Y2RuGa (P4/mmm); DFT (r2SCAN); B0 89 GPa
Ca4AlP (P2/c); DFT (r2SCAN); unscreened plasma frequency 1.19 eV; Fermi velocity vF (rms) 2.29 ×10⁵ m/s; resistivity–mean free path product (ρλ) 88.3 ×10⁻¹⁶ Ω m²; smallest intraband plasma frequency 0.55 eV; maximum plasma energy ħω_p 1.40 eV; ρλ product along the best axis 62.0 ×10⁻¹⁶ Ω m²
Ca3Fe2Ge3O12 garnet; r2SCAN+U; electron band mass 7.40 m0
C16H17N3O2 (P-1); hybrid DFT (HSE06); calculated electronic band gap 4.9 eV